First-principles data

Crystal  Space group  System  Theory  Remark  Result
HfV2Ga4  I4/mmm  (100) surface, ending in 2 Ga over HfV2  DFT-r2SCAN  -  μ_loc (topmost V atoms) 1.64 μB
Fe₂Ga₃  P3̄m1  (112̄0) face, Fe₂Ga₃ termination above Fe₂Ga₃  DFT-r2SCAN  -  μ_loc (topmost Fe atoms) 2.67 μB
Cu2(PO4)F  C2/c  (001) surface, ending in half a plane of Cu over OF, 2 O, Cu, O, P, P, O, Cu, 2 O, OF, 2 Cu and OF  DFT-r2SCAN  -  μ_loc (topmost Cu atoms) 0.64 μB
BaCuSi2O6  I4/mmm  (001) surface, ending in half a plane of Ba over CuO4  DFT-r2SCAN  -  μ_loc (topmost Cu atoms) 0.68 μB
C₁₂H₈Cl₂FeN₄  P2₁/c  (001) face, half a plane of H termination above half a plane of H, C, CH, C, Cl, N, H, N, C, C, FeC₂, C, C, N, H, N, Cl, C, CH, C, 2 H, 2 H and C  r²SCAN+rVV10  -  μ_loc (topmost Fe atoms) 3.48 μB
MgNi₂O₅  Cmcm  (010) face, MgO₂ termination above O  DFT-r2SCAN  -  μ_loc (topmost O atoms) 0.44 μB; μ_loc (topmost Ni atoms) 1.30 μB
FeZn₂Zr₆  P6̄2m  (101̄0) face, Zr termination above Zn  DFT-r2SCAN  -  μ_loc (topmost Fe atoms) 1.25 μB
MgSi₂Yb₂  P4/mbm  (100) face, half a plane of Mg termination above Si  DFT-r2SCAN  -  μ_loc (topmost Yb atoms) 0.23 μB
T′-neodymium copper oxide  -  (103) face, half a plane of O termination above O and Nd  DFT-r2SCAN  4f moments left out  μ_loc (topmost Cu atoms) 0.44 μB
A15 IrTi₃  -  (110) face, half a plane of Ti termination above Ti and Ir  DFT-r2SCAN  -  μ_loc (topmost Ti atoms) 0.06 μB
Sr2MnO3Cl  P4/nmm  (001) surface, ending in Cl over Sr  DFT-r2SCAN  -  μ_loc (topmost Mn atoms) 3.26 μB
Mn₂Fe(CN)₆ (manganese(II) ferrocyanide)  P3̄1m  (112̄0) face, N (out of C₂N) termination above half a plane of C, 2 N, 2 C (out of C₂N) and Mn₂Fe  DFT-r2SCAN  -  μ_loc (topmost Mn atoms) 3.92 μB
C14 Co₂Ta  P6₃/mmc  (101̄0) face, Ta₂Co termination above 2 Co  DFT-r2SCAN  -  μ_loc (topmost Co atoms) 1.83 μB
Co₂InZr₂  P4/mbm  (201) face, Co termination above Zr  DFT-r2SCAN  -  μ_loc (topmost Co atoms) 1.60 μB
Ba3Pt2O7  Cc  (010) surface, ending in BaO over BaPt  DFT-r2SCAN  -  μ_loc (topmost Pt atoms) 0.82 μB
perovskite NdO₃Ti  -  (100) face, 2 O termination above Nd  r²SCAN+U  4f moments left out  μ_loc (topmost Ti atoms) 0.55 μB
Fe₂O₅Sr₃  Cmmm  (041) face, half a plane of O termination above SrO  r²SCAN+U  -  μ_loc (topmost Fe atoms) 3.21 μB
Se₂Yb  P4/nmm  (100) face, half a plane of Se2Yb termination above Se2Yb  DFT-r2SCAN  -  μ_loc (topmost Yb atoms) 0.50 μB
Mn2CrSbO6  P21/c  (001) surface, ending in half a plane of Mn2O2 over 2 O  r²SCAN+U  -  μ_loc (topmost Mn atoms) 3.97 μB; μ_loc (topmost Cr atoms) 2.35 μB
tetragonal cobalt monoselenide  -  (001) face, Se termination above 2 Co  r²SCAN+rVV10  -  μ_loc (topmost Co atoms) 1.62 μB
NiSeO₃ (nickel(II) selenite)  Pnma  (001) face, O termination above 2 O  r²SCAN+U  -  μ_loc (topmost Ni atoms) 1.64 μB
C₁₄H₁₆CuN₆S₂  Cmc2₁  (110) face, H termination above H (out of H₂S), C, 2 H, N, HS (out of H₂S) and 2 C  r²SCAN+rVV10  -  μ_loc (topmost Cu atoms) 0.66 μB
Fe4O5  Cmcm  (130) surface, ending in half a plane of FeO over FeO, O, Fe, O, FeO and FeO  r²SCAN+U  -  μ_loc (topmost Fe atoms) 3.27 μB
Co₄Ga  I4/m  (101) face, half a plane of Ga termination above Co  DFT-r2SCAN  -  μ_loc (topmost Co atoms) 1.96 μB